[DFT-HSE06] As2La6PSb3 in No. 12: cell volume per atom = 32 Å³ per atom
[DFT-r2SCAN] CuGa2Ti in No. 123: cell volume per atom = 14 Å³ per atom
[DFT-HSE06] Ga2NbPd2Zr in No. 6: cell volume per atom = 16 Å³ per atom
[DFT-PBEsol] Hf2MoTl in No. 65: cell volume per atom = 20 Å³ per atom
[DFT-HSE06] Hg2MgTe3 in No. 44, at 4 gigapascals: cell volume per atom = 32 Å³ per atom
[DFT-PBEsol] YCuSnSe2S in Cc: cell volume per atom = 22 Å³ per atom
[PET-OMat-S (machine-learned potential)] VW2 in No. 139: cell volume per atom = 15 Å³ per atom
[DFT-r2SCAN] AlInSeTe3Zn in No. 1: cell volume per atom = 31 Å³ per atom
[PBEsol+D3(BJ)] Cu2GeS2Te in No. 44: cell volume per atom = 20 Å³ per atom
[DFT-PBEsol] FeNi2RuY4 in No. 139: cell volume per atom = 18 Å³ per atom
[TM] AgAlGeS2Se2 in No. 5: cell volume per atom = 23 Å³ per atom
[optB88-vdW] CaKO4PbRb in No. 10: cell volume per atom = 17 Å³ per atom
[DFT-r2SCAN] magnesium germanium nitride in No. 8: cell volume per atom = 12 Å³ per atom
[MACE-MPA-0 (machine-learned potential)] InKO2 in No. 160: cell volume per atom = 15 Å³ per atom
[rev-vdW-DF2] Sn3Ge4C in P3m1, at 6 GPa: cell volume per atom = 23 Å³ per atom
[PET-OMat-S (machine-learned potential)] CdHg2ZnTe4 in P-4m2: cell volume per atom = 35 Å³ per atom